First-principles data

Task: estimate the PBEsol result for the (010) surface plane of monoclinic AgCuNiSn (P21/m) (slab thickness = 4.3 Å).
Answer: density of states within about 0.2 eV of the Fermi energy 0.632 states/eV per atom

Task: estimate the HSEsol result for the (11-20) surface plane of trigonal ordered Hf1.5Zr0.5BiP (P3m1) (slab thickness = 3.8 Å) (remark: doubtful: it includes the strain energy of another functional's geometry).
Answer: surface energy per unit area 1.22 J/m^2

Task: estimate the GFN1-xTB (tight binding) result for the point defect Br_{Se} (site 2 of 2) in hexagonal niobium diselenide (NbSe2) (P63/mmc) (substituted fraction x = 1/32) (remark: doubtful: it relaxed to a cell whose proportions differ from the given one's by over 8%).
Answer: density of states within about 0.4 eV of the Fermi energy 0.997 states/eV per atom

Q: What does HSEsol give for B2 DyAl?
A: The density of states within about 0.2 eV of the Fermi energy is 3.083 states/eV per atom, the spin polarisation of the electronic states near the Fermi level is -91.64 % and the highest spin moment of any atom is 5.020 Bohr magnetons.